Simulation summary

N12 predicts that Sr3Sc2O5S [P4/mmm] has an E_f of -2.88 eV per atom. HSE06 predicts that Ag2CuSbTe4 [I-42m] has a volume per atom of 31.6 A^3/atom. PET-OMAD-S (machine-learned potential) predicts that ReAlSi [P4/nmm] has a volume per atom of 13.5 A^3/atom. r2SCAN predicts that VCo3Al2 [P4/mmm] has an E_f of -0.42 eV per atom.